First-principles data

Zr<sub>4</sub>NbN<sub>5</sub> [C2/m], oxygen at the nitrogen position (O<sub>N</sub>) (next to 6 Zr), O doping level: 10%
functional: DFT-r2SCAN
unit-cell edge length a: 10.71 Å
b: 3.223 Å
cell parameter along the c axis: 7.904 Å
⟨d⟩ from the doped site to its 6 NNs: 2.387 Å
relative variation of the volume per atom: 0.415 %

SrZnAlSi<sub>2</sub> [P3m1]
functional: SevenNet-l3i5 (machine-learned potential)
bulk modulus B<sub>0</sub>: 54 GPa